First-principles data

crystal; system; functional; remark; surface stress σ_s parallel to the 6.76 Å side of the cell (+ tensile, − compressive) [N/m]; tension-positive surface stress at right angles to the cell's 6.76 Å side [N/m]; magnitude of the shear component of the surface stress along the 6.76 Å axis [N/m]
freestanding ZrO2 membrane with (-111) faces and 3 cation layers, derived from the monoclinic P21/c polymorph; H2O adsorbed on both faces, 4 per 44 Å² on each; r2SCAN+rVV10; not checked against measurements; 1.32; 1.60; 0.02